r²SCAN+rVV10 gives orthorhombic copper indium disulfide (CuInS₂) (Pna2₁, No. 33) a crystal density of 4.81 g/cm3, a signed distance to the hull of all other phases (positive above) of -28 meV/atom and an E_coh of 3.86 eV/atom. Measurements on CuInS2 (roquesite, I-42d) find a density of 4.8 g/cm³ (calculated from X-ray cell).
PBE predicts that cubic Y₂FeGa₆ (Fm3̄m, No. 225) has a V/N of 18.3 Å³/atom.
r2SCAN gives orthorhombic europium(II) metaborate (EuB₂O₄) (Aea2, No. 41) a modulus of elasticity in shear of 38 GPa and an E-modulus of 98 GPa.
r²SCAN+rVV10 predicts that tetragonal CsCuCdSe₂ (I4̄m2, No. 119) has a crystal density of 5.84 g/cm3, a signed distance to the hull of all other phases (positive above) of 42 meV/atom and an E_coh of 3.14 eV/atom.
r2SCAN gives RhZnPb (Pnma) a crystal density of 11.64 g/cm3, an E_coh of 3.43 eV/atom and a Fermi-level density of states of 0.33 per eV per atom.
HSE06 predicts that hexagonal plumbous oxide (PbO) (P6₃/m, No. 176) has a calculated Eg of 2.98 eV. Experiment gives PbO (phase not stated) a band gap of 2.8 eV.
HSE06 predicts that tetragonal Cs₅CuO₂Se (P4/mmm, No. 123) has a calculated Eg of 2.08 eV.
HSE06+D3 gives orthorhombic Tilden's reagent (NOCl) (Pnma, No. 62) a formation enthalpy of 0.03 eV/atom.
r2SCAN predicts that BaLaCoO4 (P4/nmm) has a calculated Eg of 0.35 eV.
PBE predicts that tetragonal LiB₂H₇ (I4̄, No. 82) has a crystal density of 0.47 g/cm3, a signed distance to the hull of all other phases (positive above) of 47 meV/atom and an E_coh of 3.20 eV/atom.
HSE06 predicts that triclinic K₄PbO₄ (P1̄, No. 2) has a calculated Eg (direct) of 3.23 eV.
r²SCAN+U+rVV10 predicts that KMnCl3 (Pnma) has a formation enthalpy of -1.92 eV/atom. As measured, KMnCl3 (phase not stated) has a formation enthalpy of -223.4 kcal/mol (298 K, solution calorimetry).